SiBr3 adsorbed on Si-terminated tetragonal WSi2(112) by RPBE//rev-vdW-DF2 (remark: the same calculation in rev-vdW-DF2 missed its lab check) -> E_form (ref. HBr(g), SiH4(g), H2(g)) -2.62 eV
pre-reactive complex for gas-phase ligand exchange between Co(CH2CHCH2)(CO)3 and Zn(C2H5)2 to form Co(C2H5)(CO)3 and Zn(CH2CHCH2)(C2H5), spin singlet by PW6B95-D3(BJ)//ωB97X-D3(BJ) (remark: not checked against measurements) -> enthalpy minus the summed enthalpies of the isolated reactants, all at 298 K 20.7 kJ/mol